Formula, Space group, Case, lab value, Functional, Remark, Result
GaSb (gallium antimonide), No. 205, -, -, vdW-DF-cx, -, density of states within about 0.4 eV of the Fermi energy 0.203 states/eV per atom
Si3CGe2, No. 8, "point defect B_C (site 2 of 2), B doping level: 8.33%", -, DFT (PBEsol), -, a-axis lattice constant 12.16 Å; b-axis length 3.592 Å; c 10.37 Å; average distance from the dopant site to its 4 nearest neighbors 2.068 Å; atomic volume change ΔΩ/Ω0 0.352 %
SbBN2, No. 160, -, -, DFT (PBEsol), -, cell volume per atom 10.6 Å3/atom
W (tungsten), No. 223, "(111) surface, 6.9 Å thick film", W (Im-3m): mean surface energy = 2.8 J/m² (crystal-vapor), DFT (PBEsol), -, specific surface energy 3.87 J/m^2
Al4P3As, Cm, "(010) surface, 9.8 Å film", -, PBE+D3(BJ), -, electron affinity (EA) 4.69 eV
CaCo2As2, -, "(101) film, about 11 Å thick (on the ordered crystal's own axes), with Sb for the outermost As", -, rVV10, -, magnetic moment 0.00 Bohr magnetons per atom
LaP3O9 (lanthanum metaphosphate), No. 20, "point defect N_O (site 4 of 5), substitution level 1/18", -, r2SCAN meta-GGA, "doubtful: differences from other cells or methods may come from unequal k-meshes, smearings or other settings", largest local spin magnetic moment μ_spin 0.576 μB
C40 tantalum digermanide, -, "(0001) surface, 4.5 Å thick film", -, DFT (PBEsol), -, density of states within about 0.2 eV of the Fermi energy 0.583 states/eV per atom
CoCuAl, No. 216, "(110) surface, 7.7 Å thick film", -, optB86b-vdW, -, density of states within about 0.2 eV of the Fermi energy 1.103 states/eV per atom
TaNbO5, No. 26, "neutral point defect Ta_Nb, 28 atoms per supercell", -, HSE06@PBE, -, computed widest band gap in the vicinity of the Fermi level 4.664 eV; computed energy of the lowest unoccupied state relative to the highest occupied state 4.664 eV
Al3Ni2, No. 166, "(10-11) surface, 9.5 Å thick film", -, AM05, -, specific surface energy 1.77 J/m^2
cubic antiperovskite Ba3NSb, Pm-3m, -, -, DFT (PBE), -, computed Eg 0.00 eV
Sn2Pt2S3Se5, No. 6, -, -, rev-vdW-DF2, doubtful: it includes the strain energy of another functional's geometry, E_f -0.41 eV per atom
SnSi2Ge3, No. 156, "neutral point defect Ge_Sn, 24-atom host supercell, chemical potentials taken from the elemental phases", -, PET-OMAD-S (machine-learned potential), -, formation enthalpy -0.29 eV
Mg9Zn2CdO12, No. 12, -, -, PBE0@PBE, -, computed Eg 5.15 eV
ZnTe (zinc telluride), -, "(110) surface, 6.6 Å thick film", ZnTe (F-43m): electron affinity = 3.5 eV (300 K), DFT (PBE), -, electron affinity (EA) 3.57 eV